First-principles data

cubic GaAs(110) contacted by tetragonal TaO$_{2}$(100)
functional: r²SCAN+rVV10 with HSE06 band edges
remark: this method failed a lab check: a barrier's change between two metals on one substrate
Schottky barrier height for electrons: 1.03 eV
Schottky barrier height for holes: 0.27 eV

Au(001)/Ti-terminated tetragonal perovskite-type PbTiO$_{3}$(100)
functional: r²SCAN+rVV10 with HSE06 band edges
Schottky barrier height for electrons: 1.45 eV

L-Mg$_{2}$NF(001) contacted by cubic NdSe(100)
functional: r²SCAN+rVV10 with HSE06 band edges
remark: this method failed a lab check: a barrier's change between two metals on one substrate; 4f levels left out
Schottky barrier height for electrons: 0.61 eV
Schottky barrier height for holes: 3.06 eV

Yb on H-terminated diamond(111)
functional: r²SCAN with HSE06 band edges
remark: this method failed its lab check
Schottky barrier height for electrons: 3.67 eV
Schottky barrier height for holes: 1.63 eV

Ta$_{2}$Si–diamond(111) interface
functional: r²SCAN with HSE06 band edges
remark: this method failed its lab check
Schottky barrier height for electrons: 4.11 eV
Schottky barrier height for holes: 1.19 eV

Pt$_{3}$Sn–diamond(001) interface
functional: r²SCAN with HSE06 band edges
remark: this method failed its lab check
Schottky barrier height for electrons: 4.41 eV
Schottky barrier height for holes: 0.88 eV

amorphous MgO on Si
functional: r²SCAN with hybrid band edges
remark: a learned potential made the glass; this method failed its lab check
conduction-band edge of the insulator above that of the semiconductor: 1.363 eV
valence-band edge of the semiconductor above that of the insulator: 3.18 eV

GaSe(0001) (P6$_{3}$/mmc) contacted by D88 Ti$_{5}$Si$_{3}$(0001)
functional: r²SCAN+rVV10 with HSE06 band edges
remark: this method failed a lab check: a barrier's change between two metals on one substrate
Schottky barrier height for electrons: 1.07 eV
Schottky barrier height for holes: 0.72 eV

Gd$_{5}$Si$_{3}$–α-Ga$_{2}$O$_{3}$(0001) interface
functional: r²SCAN with HSE06 band edges
remark: this method failed its lab check; 4f levels left out
Schottky barrier height for electrons: -0.35 eV
Schottky barrier height for holes: 4.97 eV

NbNi$_{3}$–diamond(110) interface
functional: r²SCAN with HSE06 band edges
remark: this method failed its lab check
Schottky barrier height for electrons: 4.20 eV
Schottky barrier height for holes: 1.10 eV

TiC–Cd$_{2}$SeTe(001) interface
functional: r²SCAN with HSE06 band edges
remark: this method failed a lab check: a barrier's change between two contacts on one III–V crystal; this method failed a lab check: a barrier's change between two nitrides or other such compounds on Si or Ge
Schottky barrier height for electrons: -0.04 eV
Schottky barrier height for holes: 1.13 eV

La(001) on BaF2(111) (fluorite structure)
functional: r²SCAN+rVV10 with HSE06 band edges
Schottky barrier height for electrons: 1.48 eV

V–Cd$_{2}$SeTe(110) interface
functional: r²SCAN with HSE06 band edges
remark: this method failed a lab check: a barrier's change between two contacts on one III–V crystal; this method failed a lab check: a barrier's change between two nitrides or other such compounds on Si or Ge
Schottky barrier height for electrons: -0.36 eV
Schottky barrier height for holes: 1.46 eV

Ti$_{5}$Si$_{3}$–ZnSe(110) interface
functional: r²SCAN with HSE06 band edges
remark: this method failed a lab check: a barrier's change between two contacts on one III–V crystal; this method failed a lab check: a barrier's change between two nitrides or other such compounds on Si or Ge
Schottky barrier height for electrons: 0.55 eV
Schottky barrier height for holes: 1.74 eV

triclinic CaGe$_{2}$O$_{5}$(10$\bar{1}$) contacted by hexagonal Cd(0001)
functional: r²SCAN+rVV10 with HSE06 band edges
remark: this method failed a lab check: a barrier's change between two metals on one substrate
Schottky barrier height for electrons: 2.09 eV
Schottky barrier height for holes: 2.58 eV

Ti–GaN(000$\bar{1}$) interface
functional: r²SCAN with HSE06 band edges
remark: this method failed its lab check
Schottky barrier height for electrons: 0.43 eV
Schottky barrier height for holes: 2.72 eV
experiment: Ti on GaN: Schottky barrier for electrons 0.6 eV (chemically cleaned, air-exposed surface, SXPS), Schottky barrier for holes 2.3 eV (p-type, chemically cleaned, air-exposed, SXPS)

trigonal HfSe$_{2}$(0001) contacted by L10 NbIr(101)
functional: r²SCAN+rVV10 with HSE06 band edges
remark: this method failed a lab check: a barrier's change between two metals on one substrate
Schottky barrier height for electrons: 0.17 eV
Schottky barrier height for holes: 0.83 eV

cubic GeTe(100) contacted by trigonal Ta$_{2}$C(01$\bar{1}$1)
functional: r²SCAN+rVV10 with HSE06 band edges
remark: this method failed a lab check: a barrier's change between two metals on one substrate
Schottky barrier height for electrons: 0.28 eV
Schottky barrier height for holes: 0.00 eV

LaSi–AlGaN$_{2}$(10$\bar{1}$0) interface
functional: r²SCAN with HSE06 band edges
remark: this method failed its lab check
Schottky barrier height for electrons: 1.88 eV
Schottky barrier height for holes: 2.30 eV

Pt(111) on ZnTiO3(10−14) (ilmenite structure)
functional: r²SCAN+rVV10 with HSE06 band edges
Schottky barrier height for electrons: 2.16 eV

NiSi–CdZnTe$_{2}$(001) interface
functional: r²SCAN with HSE06 band edges
remark: this method failed a lab check: a barrier's change between two contacts on one III–V crystal; this method failed a lab check: a barrier's change between two nitrides or other such compounds on Si or Ge
Schottky barrier height for electrons: 0.89 eV
Schottky barrier height for holes: 0.59 eV

Ni$_{2}$In–ZnSe(001) interface
functional: r²SCAN with HSE06 band edges
remark: this method failed its lab check
Schottky barrier height for electrons: 0.97 eV
Schottky barrier height for holes: 1.32 eV

trigonal CaMg$_{2}$N$_{2}$(0001) contacted by TiSi$_{2}$(001) (Fddd)
functional: r²SCAN+rVV10 with HSE06 band edges
remark: this method failed a lab check: a barrier's change between two metals on one substrate
Schottky barrier height for electrons: 1.50 eV
Schottky barrier height for holes: 1.81 eV

cubic La$_{2}$O$_{3}$(110) contacted by cubic LaSn$_{3}$(110)
functional: r²SCAN+rVV10 with HSE06 band edges
remark: this method failed a lab check: a barrier's change between two metals on one substrate
Schottky barrier height for electrons: 1.32 eV
Schottky barrier height for holes: 3.59 eV